First-principles data

Calculations on CuZnGe2O6 (C2/c) with r2SCAN yield a magnetization M of 0.00 μB per atom.
With r2SCAN, we obtain for Co2Pd5Pt5 (C2/m) a magnetization M of 0.63 μB per atom.
Calculations on monoclinic Zn₃V₉O₁₆ (C2) with r2SCAN+U yield a magnetization M of 0.00 μB per atom.
With r2SCAN, we obtain for rhombohedral Tl₃Mn₃VS₈ (R3̄m) a magnetization M of 0.87 μB per atom.
With r2SCAN+rVV10, we obtain for VTe3 (Cmcm) a magnetization M of 0.00 μB per atom.
With r2SCAN, we obtain for monoclinic AgPtTeO₆ (C2/c) a magnetization M of 0.00 μB per atom.
Calculations on orthorhombic Ba₃SrCo₄O₁₂ (Pmm2) with r2SCAN+U yield a magnetization M of 0.00 μB per atom.
With r2SCAN+rVV10, we obtain for Ba2Cr4GeSe10 (P-1) a magnetization M of 0.00 μB per atom.